First-principles data

Task: estimate the optB88-vdW result for the Mg6RhBi2 (10-10) surface (P-62m) (slab thickness = 7.0 Å) (remark: doubtful).
Answer: work function 3.6 eV

Task: estimate the GGA-PBEsol result for the HfGe2 (0001) surface (P6_222) (slab thickness = 11.6 Å).
Answer: work function 3.9 eV

Task: estimate the GGA-PBEsol result for the Fe3Co (100) surface (P4/nmm) (slab thickness = 8.4 Å).
Answer: work function 4.1 eV

Task: estimate the r²SCAN result for the WMo2Al8 (100) surface (C2/m) (slab thickness = 13.5 Å).
Answer: work function 4.1 eV

Q: What does GGA-PBEsol give for the (110) surface of AgSbTe2 (Fd-3m) (15.0 Å film)?
A: The work function is 4.3 eV.

Task: estimate the TM result for the Ta4Rh5In (110) surface (P4/mmm) (slab thickness = 8.1 Å).
Answer: work function 4.5 eV

Task: estimate the r²SCAN+SOC result for the BaSr4Ca8 (110) surface (C2/m) (slab thickness = 10.3 Å).
Answer: work function 2.7 eV

Task: estimate the r²SCAN result for the CePdSb (11-20) surface (P6_3/mmc) (slab thickness = 9.1 Å).
Answer: work function 3.7 eV